Computed values

We ran HSE on Cd2ZnS3 (space group Imm2, no. 44) and found that its calculated band gap is 2.37 eV. When Hg4Te3S (space group R3m, no. 160) is calculated with HSE, the calculated band gap is 0.00 eV. When Li2HgO2 (space group I4/mmm, no. 139) is calculated with r²SCAN, the calculated band gap is 1.38 eV. When BaCu(SeO3)2 (space group C2/c, no. 15) is calculated with HSE, the calculated band gap is 4.06 eV. We ran HSE on BiFePaO5 (space group C2/c, no. 15) and found that its calculated band gap is 2.40 eV. When RbLiPaS3 (space group P2_1/m, no. 11) is calculated with HSE, the calculated band gap is 2.13 eV. We ran HSE on Rb3Ac2NpS6 (space group C2/m, no. 12) and found that its calculated band gap is 2.33 eV. When Mg5Cu6Al (space group Immm, no. 71) is calculated with r²SCAN, the calculated band gap is 0.00 eV. We ran r²SCAN on La2CuTiSe5 (space group Cmc2_1, no. 36) and found that its calculated band gap is 0.78 eV. When NaAg2NiCl6 (space group P1, no. 1) is calculated with r2SCAN+U, the calculated band gap is 0.09 eV. We ran HSE on SrPu(PO4)2 (space group C2/m, no. 12) and found that its calculated band gap is 2.97 eV. We ran r2SCAN+U on Rb7DyFe6O2(PO4)8 (space group P-1) (remark: 4f levels left out) and found that its calculated band gap is 2.61 eV.